When F-43m AlP(110) on R-3c AlF3(10-14) is calculated with r2SCAN+rVV10 with HSE06 band edges, the VBO (AlP − AlF3) is 6.20 eV and the CBO (AlP − AlF3) is -2.28 eV.
When Pm-3m LaAlO3(110) on F-43m CdS(110) is calculated with r2SCAN+rVV10 with HSE06 band edges, the VBO (LaAlO3 − CdS) is -1.31 eV and the CBO (LaAlO3 − CdS) is 1.45 eV.
We ran r2SCAN+rVV10 with HSE06 band edges on P42/mnm NiF2(100) on I41/amd HfSiO4(110) and found that its VBO (NiF2 − HfSiO4) is -0.29 eV and its CBO (NiF2 − HfSiO4) is -1.60 eV.
We ran r2SCAN+rVV10 with HSE06 band edges on the Pb3O4(100)/AlInAs2(100) [zincblende (110)] interface and found that its VBO (Pb3O4 − AlInAs2) is -0.34 eV and its CBO (Pb3O4 − AlInAs2) is 0.00 eV.
When P-4m2 Si3Ge(110) [diamond structure (100)] on I-4 Cu2ZnSnSe4(100) is calculated with r2SCAN+rVV10 with HSE06 band edges, the VBO (Si3Ge − Cu2ZnSnSe4) is -0.04 eV and the CBO (Si3Ge − Cu2ZnSnSe4) is 0.03 eV.
We ran r2SCAN+rVV10 with HSE06 band edges on P63mc InN(10-10) on Cmcm Ta3N5(110) and found that its VBO (InN − Ta3N5) is -0.07 eV and its CBO (InN − Ta3N5) is -1.62 eV.
We ran r2SCAN+rVV10 with HSE06 band edges on the CaF2(111)/WS2(0001) interface and found that its VBO (CaF2 − WS2) is -4.46 eV and its CBO (CaF2 − WS2) is 3.53 eV.
When I-42d MgGeAs2(001) on P-4m2 AlInAs2(001) [zincblende (100)] is calculated with r2SCAN+rVV10 (remark: not checked against measurements), the VBO (MgGeAs2 − AlInAs2) is 0.04 eV and the CBO (MgGeAs2 − AlInAs2) is 0.13 eV.